crystal & theory & work of separation (WoS) [J m-2] & minimum interfacial distance [Å] & interface dipole barrier [eV] \\
\hline
ZnGa₂O₄ (110) [Fd-3m] with a NdScO₃ (001) [Pnma] overlayer & r²SCAN+rVV10 & 2.59 & 1.85 & -1.87 \\